Calculated properties

formula & symmetry & case & method & remark & result \\
\hline
Ti₄MnCu & No. 123 & hafnium substitutional on titanium (13-fold site), 1 in 16 & r2SCAN meta-GGA & - & DOS near EF (about ±0.4 eV) 1.252 states/eV per atom \\
YTa₂N₄ & No. 63 & neutral interstitial carbon atom, 42-atom cell & r2SCAN+SOC & - & DOS near EF (about ±0.4 eV) 0.023 states/eV per atom \\
beta-MoB & - & - & r2SCAN+SOC & - & DOS near EF (about ±0.4 eV) 0.412 states/eV per atom \\
MgAuSe₂O₆ & No. 2 & neutral interstitial oxygen, 30-atom cell & r2SCAN-L & doubtful: the average over energy may be far from the value at the Fermi level itself, and can even change the other way & DOS near EF (about ±0.4 eV) 0.119 states/eV per atom \\
AuCu₂Sn₃ & No. 164 & neutral interstitial gold, 36-atom cell & N12 & - & DOS near EF (about ±0.4 eV) 0.319 states/eV per atom \\
ZrTa₃Nb₄ & No. 123 & neutral vacancy on the zirconium sublattice, 32-atom cell & HSE06 hybrid DFT & - & DOS near EF (about ±0.4 eV) 0.995 states/eV per atom \\
Pt2PdAl & Fmmm & neutral Pd-on-Pt antisite (12-fold site), 32-atom cell & HSEsol & - & DOS near EF (about ±0.4 eV) 0.413 states/eV per atom \\
Hf₂Ta₂Se₇Te & No. 6 & neutral vacancy on the tantalum sublattice (site 2 of 2), 24-atom cell & r2SCAN+D3(BJ) & - & DOS near EF (about ±0.4 eV) 0.299 states/eV per atom \\
Pd₄CrCu₁₁ & No. 47 & middle pair & DFT (PBEsol) & - & DOS near EF (about ±0.4 eV) 0.462 states/eV per atom; spin polarization around the Fermi energy 34.46 %; net spin magnetic moment per cell 6.695 Bohr magnetons; largest single-site spin moment (m_max) 2.960 Bohr magnetons; pair interaction energy E_int (negative values indicate attraction) -0.062 eV \\
TiAgAl₂ & No. 123 & neutral titanium on the silver site, 32-atom cell & SCAN+rVV10 & - & DOS near EF (about ±0.4 eV) 0.547 states/eV per atom \\
In2NAs & Pmc21 & neutral In vacancy (site 2 of 2), 32-atom cell & optPBE-vdW & - & DOS near EF (about ±0.4 eV) 0.242 states/eV per atom \\
CoPtAl₂ & No. 4 & - & DFT-LDA & - & DOS near EF (about ±0.4 eV) 0.719 states/eV per atom; largest single-site spin moment (m_max) 0.000 Bohr magnetons \\
TaNb₂C₂ & No. 166 & - & r2SCAN+SOC & - & DOS near EF (about ±0.4 eV) 0.377 states/eV per atom \\
TaNi₃ & No. 194 & neutral vacancy on the tantalum sublattice, 24-atom cell & r2SCAN+rVV10 & - & DOS near EF (about ±0.4 eV) 0.464 states/eV per atom \\
Pd7InBi2Te2 & I4/mmm & neutral In-on-Te antisite, 24-atom cell & DFT (PBEsol) & - & DOS near EF (about ±0.4 eV) 0.391 states/eV per atom \\
NiRhF₆ & No. 149 & - & DFT (PBEsol) & doubtful: the moment doesn't fit the electron count, so bands are partly filled on this k-mesh & DOS near EF (about ±0.4 eV) 0.736 states/eV per atom; spin polarization around the Fermi energy -39.86 %; largest single-site spin moment (m_max) 1.731 Bohr magnetons \\
TiSi₃TaC₅ & No. 156 & neutral interstitial lithium atom, 40-atom cell & r2SCAN+SOC & - & DOS near EF (about ±0.4 eV) 0.179 states/eV per atom \\
TaW₃Se₇Te & No. 156 & bismuth substitutional on tellurium, 1 in 4 & r2SCAN meta-GGA & - & DOS near EF (about ±0.4 eV) 0.174 states/eV per atom \\
Ti₂GaN MAX phase & - & gold substitutional on gallium, 1 in 8 & HSE06 hybrid DFT & - & DOS near EF (about ±0.4 eV) 0.318 states/eV per atom \\
NbNi2Sn & Fm-3m & - & r2SCAN+rVV10 & - & DOS near EF (about ±0.4 eV) 0.609 states/eV per atom \\
HfTaGe & Pnma & - & r2SCAN meta-GGA & - & DOS near EF (about ±0.4 eV) 0.444 states/eV per atom \\
V₃FeGaSe₈ & No. 160 & neutral vacancy on the selenium sublattice (next to 1 Fe, 1 Ga and 2 V), 26-atom cell & DFT (PBEsol) & - & DOS near EF (about ±0.4 eV) 0.453 states/eV per atom; spin polarization around the Fermi energy -3.71 %; net spin magnetic moment per cell 6.548 Bohr magnetons; largest single-site spin moment (m_max) 1.435 Bohr magnetons \\
NbWV2S8 & Imm2 & Cl substituting for S (site 2 of 4), 1 in 16 & DFT-LDA & - & DOS near EF (about ±0.4 eV) 0.583 states/eV per atom; net spin magnetic moment per cell 0.005 Bohr magnetons; largest single-site spin moment (m_max) 0.002 Bohr magnetons \\
Sc₃Ru₂In₃ & No. 157 & - & r2SCAN meta-GGA & - & DOS near EF (about ±0.4 eV) 0.662 states/eV per atom \\
TiHfTaSe₆ & No. 156 & neutral vacancy on the selenium sublattice (site 2 of 6), 36-atom cell & HSE06+D3(BJ) & - & DOS near EF (about ±0.4 eV) 0.310 states/eV per atom \\
WMoSi₂ & No. 99 & neutral vacancy on the molybdenum sublattice, 32-atom cell & r2SCAN+SOC & - & DOS near EF (about ±0.4 eV) 0.346 states/eV per atom \\
La₄HfZrRu₂As₄O₄ & No. 121 & - & r2SCAN+rVV10 & - & DOS near EF (about ±0.4 eV) 0.263 states/eV per atom \\
YbIn & Pm-3m & neutral He interstitial, 32-atom cell & r2SCAN meta-GGA & doubtful: the average over energy may be far from the value at the Fermi level itself, and can even change the other way & DOS near EF (about ±0.4 eV) 4.813 states/eV per atom \\
Mg₃IrCu₂ & No. 164 & neutral copper on the magnesium site (next to 5 Cu and 3 Ir), 48-atom cell & HSE06 hybrid DFT & - & DOS near EF (about ±0.4 eV) 0.255 states/eV per atom \\
YRuRh₂C & No. 65 & silver substitutional on rhodium, 1 in 12 & r2SCAN meta-GGA & - & DOS near EF (about ±0.4 eV) 0.478 states/eV per atom \\
In₃GaTe₄ & No. 47 & neutral interstitial tellurium, 32-atom cell & r2SCAN meta-GGA & - & DOS near EF (about ±0.4 eV) 0.377 states/eV per atom \\
MoNi₅ & No. 216 & niobium substitutional on molybdenum, 1 in 4 & HSE06 hybrid DFT & - & DOS near EF (about ±0.4 eV) 0.545 states/eV per atom \\